Crystal & Theory & Remark & Barrier along the proposed path, relative to the gas-phase reactant [eV] \\
\hline
the reaction SiCl2* → SiCl* + Cl* on Mo(321) & RPBE//rev-vdW-DF2 & no saddle, as the path falls straight to the products; a reactant or product has no intact minimum; further bonds break past the saddle & -2.99 \\